Q: What does DFT (PBEsol) give for Pd2CuAl in I4/mmm?
A: The formation energy is -0.65 eV/atom.

Task: estimate the SOGGA result for CaMgH2N2 in Pnnm.
Answer: formation energy -0.69 eV/atom

Q: What does r2SCAN meta-GGA give for NaMgP in P4/nmm?
A: The formation energy is -0.77 eV/atom.

Task: estimate the r2SCAN meta-GGA result for CdCo3O4 in R3m (remark: not the ground state).
Answer: formation energy -1.06 eV/atom